First-principles data

Compound, Functional, N-C distance in the transition state (breaking bond) [Å], Magnitude of the transition state's imaginary frequency (rigid slab) [cm-1], Net Bader charge on the adsorbate in the transition state [e], Zero-point correction to the forward barrier [eV]
bond scission of adsorbed CH3NCN that gives CH3N* and CN* on the Si-terminated (111) surface of CoSi2, rev-vdW-DF2, 1.96, 251, -2.25, -0.07
CHNC* decomposition to CH* + CN* on an Ni-terminated δ-Ni2Si(100) slab with axes labelled so that b < a < c, rev-vdW-DF2, 1.90, 426, -1.29, -0.04